## AlF3 adsorbed on α-cristobalite SiO2(101) with 4.9 single silanols per nm², coverage 0.61 per nm², intact
r2SCAN+rVV10 results
remark: this method missed its lab check; counts from the monomer, though the vapour can be largely dimers
adsorption energy, defined as E(adsorbate/surface) − E(surface) − E(free adsorbate): -1.97 eV